{"compound": "Hf1 O2", "space_group": "Pca2₁", "system": "pair made of substitutional fluorine on the oxygen site and substitutional titanium on the hafnium site", "method": "PBE0", "binding energy (positive if they attract) (F_O(+1) + Ti_Hf(+1) → F_O–Ti_Hf(+2)) [eV]": 0.18, "binding energy (positive if they attract) (F_O(+1) + Ti_Hf(0) → F_O–Ti_Hf(+1)) [eV]": 0.18, "binding energy (positive if they attract) (F_O(+1) + Ti_Hf(-1) → F_O–Ti_Hf(0)) [eV]": 0.54, "binding energy (positive if they attract) (F_O(+1) + Ti_Hf(-2) → F_O–Ti_Hf(-1)) [eV]": 0.86}
{"compound": "CdGa4P4S", "space_group": "R3m", "system": "(01-120) surface, ending in S over CdGa4P4, from the bulk band edges", "method": "r²SCAN", "electron affinity [eV]": 3.7}